First-principles data

InBiSe2 [R-3m, rhombohedral], (10-10) facet, 11.0 Å thick; HISS+SOC; theoretical smallest direct gap: 0.259 eV
Pt2PdNi6 [P42/mnm, tetragonal]; EAM (force field) (remark: without LO-TO splitting); highest phonon wavenumber at q = 0 (without LO–TO splitting): 276 1/cm
Sn3SiO8 [Immm, orthorhombic]; DFT-PBEsol; bulk modulus K: 205 GPa
Ca2PtAu [P21/m], (110) surface, 10.2 Å film; DFT-PBEsol; work function φ: 4.0 eV
A7 antimony, Sc on a lattice site (Sc_{Sb}), 3.12% Sc-doped; DFT (r2SCAN); density of electronic states g(E) within roughly 0.4 eV on either side of the Fermi level: 0.185 states/eV per atom
AuSn2 [C2/c, monoclinic], (001) facet, 4.3 Å thick; DFT (r2SCAN); surface formation energy: 0.5 J/m^2
Na2AgAuTe2 [P-6m2], (11-20) surface, 9.3 Å film; rMGGAC; theoretical band gap Eg: 2.6 eV
Ca2CuO3 [Immm], Cl substituting for O (next to 2 Cu), 1 in 15; DFT (r2SCAN); substitutional energy: 3.1 eV
Pd2Au3CuSn6 [P-3m1, trigonal], (10-10) facet, 7.2 Å thick; DFT (r2SCAN); mean nearest-neighbour distance: 2.665 Å; film thickness (nucleus to nucleus): 5.769 Å; minimum interatomic distance: 2.619 Å
Y6RuRh5 [Cmmm, orthorhombic], (010) facet, 21.5 Å thick; r2SCAN+SOC (remark: doubtful: it includes the strain energy of another functional's geometry); surface formation energy: 1.5 J/m^2
Hf2TiTe6 [R-3]; r2SCAN+D3(BJ); volume per atom: 30 A^3/atom
MnFe2CoNi2 [P4mm, tetragonal]; DFT (r2SCAN) (remark: doubtful: it includes the strain energy of another functional's geometry); ΔHf: 0.0 eV/atom
cubic barium zirconate [Pm-3m, cubic], Mg-on-Ba substitution (Mg_{Ba}), 1 out of 8; DFT-PBEsol (remark: doubtful: the result may have an error that comes from the set-up or the analysis); average distance from the dopant site to its 12 nearest neighbors: 2.842 Å
TaRhCu2 [I-4m2, tetragonal], neutral Cu vacancy defect (Vac_{Cu}) (site 2 of 2), 36-atom simulation cell; hybrid DFT (HSE06); density of electronic states g(E) within roughly 0.4 eV on either side of the Fermi level: 0.353 states/eV per atom
rubidium tetrachlorochromate(II) [I4/mmm, tetragonal], (100) facet, 9.9 Å thick; DFT (r2SCAN); mean nearest-neighbour distance: 2.676 Å; film thickness (nucleus to nucleus): 7.878 Å; minimum interatomic distance: 2.394 Å
TiTaSb [I4/mmm, tetragonal], neutral Ta-on-Ti antisite defect (Ta_{Ti}), 30-atom supercell, referenced to the pure elements; hybrid DFT (HSE06) (remark: doubtful: it includes the strain energy of another functional's geometry); formation energy: 1.0 eV
Fe2Ni5 [C2/m, monoclinic]; DFT-PBEsol; density of electronic states g(E) within roughly 0.2 eV on either side of the Fermi level: 1.049 states/eV per atom; spin polarization near EF: -67.08 %; maximum local spin moment: 2.573 μ_B
Sc2Ni2O7 [Fd-3m], Co substituting for Ni, 1 in 8; r2SCAN+rVV10; total spin moment ms of the cell: 1 μ_B; maximum local spin moment: 0.894 μ_B
Cd2SPo [I-42d], (110) surface, 4.4 Å film; HSEsol; CBM depth below vacuum: 3.4 eV
RuCu3Al4 [P4/mmm, tetragonal], neutral Cu-on-Ru antisite defect (Cu_{Ru}), 32-atom simulation cell; rev-vdW-DF2; density of electronic states g(E) within roughly 0.4 eV on either side of the Fermi level: 0.287 states/eV per atom
HfZr3N2 [Cmmm, orthorhombic], neutral H interstitial defect (H_{i}), 24-atom simulation cell; DFT (r2SCAN); density of electronic states g(E) within roughly 0.4 eV on either side of the Fermi level: 0.391 states/eV per atom
PdNiGe [P4/nmm, tetragonal], Mg-on-Ni substitution (Mg_{Ni}), 1 out of 8; r2SCAN+rVV10; substitutional energy: 1.6 eV
Ta4Ru3Al [P4/mmm, tetragonal], (110) facet, 8.5 Å thick; DFT (r2SCAN) (remark: doubtful); density of electronic states g(E) within roughly 0.2 eV on either side of the Fermi level: 0.494 states/eV per atom
Fe12CoGe3 [Pm-3m, cubic], As-on-Ge substitution (As_{Ge}), 1 out of 6; WC; density of electronic states g(E) within roughly 0.4 eV on either side of the Fermi level: 1.040 states/eV per atom; spin polarization near EF: -6.21 %; total spin moment ms of the cell: 46.32 μ_B; maximum local spin moment: 2.403 μ_B
r-boron nitride, Si-on-N substitution (Si_{N}), 1 out of 32; r2SCAN+rVV10; substitutional energy: 9.1 eV
BaIr4In6 [I-42m]; PET-MAD-S 1.6 (machine-learned potential); softest optical mode frequency at q = 0 (negative if unstable): 36.09 1/cm
Ba4Bi2O [P21/m, monoclinic], neutral Bi vacancy defect (Vac_{Bi}) (8-fold site), 28-atom supercell, referenced to the pure elements; MACE-MPA-0 (machine-learned potential); formation energy: 2.6 eV
Ta2NbVN4 [P-6m2, hexagonal], Mn-on-vanadium substitution (Mn_{V}), 1 out of 4; WC (remark: doubtful: it includes the strain energy of another functional's geometry); substitutional energy: 2.4 eV
MgHg3SeTe3 [R3m, rhombohedral], As-on-Te substitution (As_{Te}) (next to 1 Hg and 3 Mg), 1 out of 12; rev-vdW-DF2 (remark: doubtful: it includes the strain energy of another functional's geometry); substitutional energy: 1.3 eV
ScNiAlO4 [Imma, orthorhombic], neutral Ni vacancy defect (Vac_{Ni}), 28-atom simulation cell; DFT (r2SCAN) (remark: not the ground state); total spin moment ms of the cell: 4 μ_B; maximum local spin moment: 1.611 μ_B
TlCdSbBr6 [P312, trigonal]; DFT (r2SCAN); directionally averaged hole effective mass (harmonic mean): 1.739 m_0
Zr2TiSi2 [P4/mbm]; DFT (r2SCAN); theoretical band gap Eg: 0.0 eV